crystal & space group & case & observed & method & remark & result \\
\hline
trigonal In₃TeSeS & P3m1 & - & - & rev-vdW-DF2 & - & cell volume per atom 26 Å3/atom \\
rhombohedral Mg₂Co₃Ga & R-3m & +2% biaxial strain in the (0001) plane, other dimensions held & - & PBEsol & - & lowest zone-centre optic mode frequency (negative when imaginary) 131.9 1/cm \\
orthorhombic Ti₂GeSi₂ & Immm & - & - & PET-OMat-S (machine-learned potential) & - & shear modulus (VRH average) 80.65 GPa; E_Hill 198.0 GPa; ν_H 0.227; longitudinal sound velocity v_l (polycrystalline) 6.897 km s⁻¹; transverse wave speed c_T in a polycrystalline solid 4.097 km s⁻¹; θ_D from the mean sound velocity 541.5 K \\
NaBiF4 & I41/amd & - & - & PBEsol & - & θ_D from the mean sound velocity 282.2 K \\
trigonal SnGe₄Pb₇ & P3m1 & - & - & PET-OMat-S (machine-learned potential) & - & formation energy 0.2 eV atom⁻¹ \\
monoclinic ZrTi₂SnS₈ & P2/m & +1.5% biaxial strain in the (001) plane & - & r2SCAN+D3(BJ) & without LO-TO splitting & top zone-centre optical mode 368 1/cm \\
cubic MgF₂ & Pa-3 & - & bulk modulus = 123 GPa (PdF2 type) & PBEsol & - & bulk modulus 112 GPa \\
hexagonal ScRh₃B₂ & P6/mmm & +3% shear strain between [0001] and [1-100] & - & r2SCAN & - & computed energy band gap 0.0 eV \\
monoclinic La₃BiS₃ & C2/m & - & - & HISS & - & computed direct band gap 1.702 eV; m_h* (harmonic average over directions) 0.344 m_0 \\
hexagonal Ni₂B & P-62m & - & - & MACE-MPA-0 (machine-learned potential) & - & elastic tensor component C44 158.9 GPa; ν_H 0.357; longitudinal sound velocity v_l (polycrystalline) 6.440 km s⁻¹; transverse wave speed c_T in a polycrystalline solid 3.033 km s⁻¹; θ_D from the mean sound velocity 490.5 K \\
hexagonal ZnO & P6₃mc & +0.5% biaxial strain in the (11-20) plane & - & PET-MAD-S 1.6 (machine-learned potential) & - & strain energy 0.374 meV/atom; mean in-plane stress (negative in compression) 0.988 GPa \\
rhombohedral InGaSSe₂ & R3m & - & - & rVV10 & - & bulk modulus 36 GPa \\
orthorhombic Ta₂SiGe & Amm2 & - & - & optB88-vdW & doubtful: it relaxed to a cell whose proportions differ from the given one's by over 8% & formation energy -0.1 eV atom⁻¹ \\
Sc3HfAl2C2 & P3m1 & - & - & LDA & - & N(E) within ~0.2 eV of E_F 0.662 states/eV per atom \\
orthorhombic Ba & Cmcm & - & - & r2SCAN+D3(BJ)-ATM & - & N(E) within ~0.2 eV of E_F 1.180 states/eV per atom; avg. Fermi velocity v_F 3.060 10⁵ m/s \\
Ge5Si3 & Pm & +3.6% biaxial strain in the (001) plane, other dimensions held & - & r2SCAN & - & strain energy 33.73 meV/atom; mean in-plane stress (negative in compression) 6.369 GPa \\
orthorhombic Co₂N & Pnnm & +2.4% biaxial strain in the (001) plane, other dimensions held & - & PBEsol & without LO-TO splitting & top zone-centre optical mode 582 1/cm \\
trigonal HfTiSe₃Te & P3m1 & - & - & r2SCAN+D3(BJ) & without LO-TO splitting & top zone-centre optical mode 285 1/cm \\
monoclinic Sb₄O₂S₂TeSe & Cm & - & - & rVV10 & - & formation energy -0.6 eV atom⁻¹ \\
L12 Pd₃Sn & - & +2.4% biaxial strain in the (001) plane & - & PBEsol & - & strain energy 10.09 meV/atom; mean in-plane stress (negative in compression) 4.505 GPa \\
Ni2CuAl & I4/mmm & -0.5% biaxial strain in the (001) plane & - & PBEsol & - & cell volume per atom 11 Å3/atom \\
orthorhombic Al₄PAs₃ & Amm2 & - & - & PET-OMat-S (machine-learned potential) & - & θ_D from the mean sound velocity 410.0 K \\
orthorhombic TaNb₅As₂P₄ & Imm2 & -3% biaxial strain in the (001) plane, other dimensions held & - & r2SCAN & - & average nearest-neighbour interatomic distance 2.502 angstrom; minimum first-shell coordination distance d_min of Nb 2.488 angstrom; distance from niobium to the furthest atom in its first coordination sphere 2.571 angstrom \\
rhombohedral HgBe₄SSe₄ & R3m & - & - & r2SCAN & - & cell volume per atom 19 Å3/atom \\
MgHg3Zn2S2Se4 & P1 & - & - & PBEsol & doubtful: the gap is so narrow that the bands may be inverted & m_h* (harmonic average over directions) 0.081 m_0 \\
hexagonal Ba₂PdAuP₂ & P-6m2 & at 2 GPa & - & HSE06 & - & cell volume per atom 24 Å3/atom \\
27R-SiC & R3m & -0.8% biaxial strain in the (0001) plane & unstrained SiC (3C, F-43m): smallest direct gap = 6.0 eV (298 K) & HSEsol & - & computed direct band gap 4.163 eV \\
trigonal PdAu₂Cu₉ & P-3m1 & - & - & r2SCAN+SOC & - & cell volume per atom 13 Å3/atom \\
NaHTe & C2 & - & - & PBEsol & doubtful & m_h* (harmonic average over directions) 1.074 m_0 \\
orthorhombic Rb₃AuI₂ & Immm & - & - & r2SCAN & - & m_h* (harmonic average over directions) 3.593 m_0 \\
monoclinic Pb₅GeTe₆ & C2/m & - & - & LDA & - & cell volume per atom 32 Å3/atom \\
Y2In2GaN5 & R-3m & -0.75% biaxial strain in the (10-10) plane & - & HSE06 & - & strain perpendicular to the (10-10) plane 0.734 % \\